Computed values

At the PBEsol level, PtCu4In [P-6m2] (on the lattice of PtNi4In) shows an electronic density of states near the Fermi level (within about 0.2 eV) of 0.358 states/eV per atom.
According to PBEsol+SOC, NdPd2Sn2 [No. 139] (uniaxial strain ε = -1% along [100]) (remark: doubtful) has an electronic density of states near the Fermi level (within about 0.2 eV) of 1.699 states/eV per atom.
According to r2SCAN, CoGe<sub>2</sub> [No. 140] has an electronic density of states near the Fermi level (within about 0.2 eV) of 0.395 states/eV per atom.
According to LAK, Mn<sub>5</sub>Ta<sub>4</sub>Ti [No. 123] has an electronic density of states near the Fermi level (within about 0.2 eV) of 0.491 states/eV per atom.
According to BEEF-vdW, CuNa<sub>2</sub>NiO<sub>4</sub> [No. 10] has an electronic density of states near the Fermi level (within about 0.2 eV) of 0.446 states/eV per atom, a spin polarization ratio near the Fermi energy of -11.76 % and a maximum atom-resolved spin moment of 0.755 μB.
At the HISS level, CuMg<sub>4</sub>PdPt<sub>2</sub> [No. 166] shows an electronic density of states near the Fermi level (within about 0.2 eV) of 0.260 states/eV per atom.
At the HSE06 level, Pd2CuSn [P4/mmm] (at 4 GPa) shows an electronic density of states near the Fermi level (within about 0.2 eV) of 0.321 states/eV per atom and a Fermi-surface average of v<sub>F</sub> of 8.577 10⁵ m/s.
At the r2SCAN level, Co<sub>3</sub>Ir<sub>4</sub> [No. 139] shows an electronic density of states near the Fermi level (within about 0.2 eV) of 1.043 states/eV per atom, a spin polarization ratio near the Fermi energy of -19.28 % and a maximum atom-resolved spin moment of 1.911 μB.